Simulation summary

Within r2SCAN, LiSc2NbO6 (P21/c) is found to have a heat of formation of -3.27 eV atom⁻¹. Within PBEsol, hexagonal TiCr6Ge6 (P6/mmm, hexagonal) is found to have a heat of formation of -0.20 eV atom⁻¹. Within PBEsol, orthorhombic Cr3Ir (Immm, orthorhombic) is found to have a heat of formation of 0.03 eV atom⁻¹. monoclinic BaPbIn4O8 (Pm, monoclinic) was studied in r2SCAN, where its heat of formation equals -1.78 eV atom⁻¹. Within optB88-vdW, Mn2Fe4SiGe (P4/mmm) (remark: doubtful: it includes the strain energy of another functional's geometry) is found to have a heat of formation of -0.20 eV atom⁻¹. Within PET-MAD-S 1.6 (machine-learned potential), InAl3SbAs3 (P3m1) is found to have a heat of formation of -0.44 eV atom⁻¹. Within r2SCAN+rVV10, orthorhombic Ta6CrMo5 (Immm, orthorhombic) is found to have a heat of formation of -0.13 eV atom⁻¹. hexagonal Bi3O (P63/mcm, hexagonal) was studied in SevenNet-0 (machine-learned potential), where its heat of formation equals -0.13 eV atom⁻¹. Within r2SCAN, CaZrSi2O7 (C2) is found to have a heat of formation of -3.39 eV atom⁻¹. Within LAK, cubic RaCaScSbO6 (F-43m, cubic) is found to have a heat of formation of -2.89 eV atom⁻¹. Within PET-OMat-S (machine-learned potential), tetragonal VCuCd2 (P4/mmm, tetragonal) (remark: not the ground state) is found to have a heat of formation of 0.29 eV atom⁻¹. YZnGa (P-6m2) was studied in PBEsol, where its heat of formation equals -0.60 eV atom⁻¹.